Within DFT (PBE), Ba2LaTaO6 (R-3) (+4.5% equibiaxial strain in (0001), other strain components zero) (remark: without LO-TO splitting) is found to have a top zone-centre optical mode of 679 1/cm.
Within DFT (PBE), BST 50/50 (BaSrTi2O6) (Fm-3m) is found to have an average volume per atom of 12.6 Å³ per atom.
Ta10Ge3Si3 (Fmm2) (+3% uniaxial strain along [001]) was studied in LAK, where its average volume per atom equals 16.9 Å³ per atom.
InAlO3 (R3c) (+0.75% biaxial strain in the (0001) plane) was studied in DFT (PBE), where its calculated bandgap energy equals 2.44 eV.